Calculated properties

## Hg4ZnS5 (#160)
LDA results
theoretical energy gap: 0.00 eV

## AlInSe4 (#12)
r2SCAN+rVV10 results
theoretical energy gap: 0.60 eV

## CuHg2GaSe4 (#82)
ωB97X results
theoretical energy gap: 4.48 eV

## Y2SbTe (#160)
HSE06 results
theoretical energy gap: 0.00 eV